DFT results

formula & space group & theory & result \\
\hline
rhombohedral SrCa8Ag6 & R-3 & r2SCAN & plasma frequency 3.10 eV; rms Fermi velocity 3.54 ×10⁵ m/s; resistivity times mean free path 20.1 ×10⁻¹⁶ Ω m²; lowest plasma frequency 2.99 eV; highest plasma frequency 3.31 eV; resistivity times mean free path along best axis 17.6 ×10⁻¹⁶ Ω m² \\
trigonal YAl2Ge2 & P-3m1 & r2SCAN & elastic constant (C11) 123 GPa; elastic constant (C12) 55.2 GPa; elastic constant (C13) 55.3 GPa; elastic constant (C33) 135 GPa; elastic constant (C44) 57.5 GPa; elastic constant (C14) 16.9 GPa \\
monoclinic K2Pd2UTe4 & C2/m & r2SCAN+rVV10 & mean Bader basin volume (K) 21.8 Å³; mean Bader basin volume (Pd) 21.2 Å³; mean Bader basin volume (U) 21.8 Å³; mean Bader basin volume (Te) 39.7 Å³ \\
monoclinic K2MoAs2O9 & P21/c & r2SCAN shifted to the HSE06 gap & onset of direct absorption at 1 per μm 4.33 eV; calculated onset above band gap 0.02 eV; onset of direct absorption at 10 per μm 4.90 eV; direct absorption at 589 nm 0.00 per μm; efficiency of an ideal solar cell 0.5 μm thick by direct absorption 0.0 % \\
monoclinic C14H18I2N2P2 & P21 & r2SCAN+rVV10 shifted to the HSE06 gap & onset of direct absorption at 1 per μm 2.80 eV; calculated onset above band gap 0.06 eV; onset of direct absorption at 10 per μm 2.81 eV; direct absorption at 589 nm 0.00 per μm; efficiency of an ideal solar cell 0.5 μm thick by direct absorption 6.9 % \\
orthorhombic Cs2NiSb2 & Cmcm & r2SCAN+rVV10 & electrons per atom (filled shells, Sb 5p) 3.9; band centre from the valence band top (filled shells, Sb 5p) -2.17 eV \\
orthorhombic Zn2TaN3 & Cmc21 & r2SCAN & hole mass (along a) 1.1 m_e; hole mass (along c) 2.0 m_e; hole mass (along b) 3.8 m_e \\
triclinic C7H5ClN4 & P-1 & r2SCAN+rVV10 shifted to the HSE06 gap & refractive index at long wavelengths 1.83; electronic permittivity 3.34; refractive index at 589 nm 1.88; birefringence at long wavelengths 0.570; birefringence at 589 nm 0.649; Abbe number 19 \\
Ba2In2Se5 & Pbca & r2SCAN+rVV10 & energy above hull 0.0 meV/atom; cohesive energy 4.10 eV/atom; density 5.40 g/cm³ \\
monoclinic C8H13N3O5 & P21 & r2SCAN+rVV10 & elastic constant (C44) 14.2 GPa; elastic constant (C55) 4.6 GPa; elastic constant (C66) 7.0 GPa; elastic constant (C15) 3.9 GPa; elastic constant (C25) 3.3 GPa; elastic constant (C35) -1.8 GPa \\
LaYPd4 & F-43m & r2SCAN & states at the Fermi level per eV per atom of its element (La 5d) 0.31; states at the Fermi level per eV per atom of its element (La 4f) 0.057; states at the Fermi level per eV per atom of its element (Y 4d) 0.40; states at the Fermi level per eV per atom of its element (Pd 4d) 0.089 \\
tetragonal Fe3Pt12Ga & P4/mmm & r2SCAN & volume 15 Å³/atom \\
rhombohedral Na3Tl3HgCl8 & R-3m & HSE06 & calculated band gap 3.6 eV \\
hexagonal ScO & P63/m & r2SCAN & electrons per atom (filled shells, Sc 3d) 1.5; band centre from the Fermi level (filled shells, Sc 3d) -4.13 eV; electrons per atom (filled shells, O 2p) 5.0; band centre from the Fermi level (filled shells, O 2p) -6.60 eV \\
monoclinic TlCaTiCl6 & C2/c & r2SCAN+U+rVV10 & other spins edge below the valence band top 0.91 eV; other spins edge above the conduction band bottom 0.62 eV \\
Sr2Mg4Ga3Al & P-4m2 & r2SCAN & plasma frequency 4.78 eV; rms Fermi velocity 6.75 ×10⁵ m/s; resistivity times mean free path 15.0 ×10⁻¹⁶ Ω m²; lowest plasma frequency 3.49 eV; highest plasma frequency 5.32 eV; resistivity times mean free path along best axis 12.2 ×10⁻¹⁶ Ω m² \\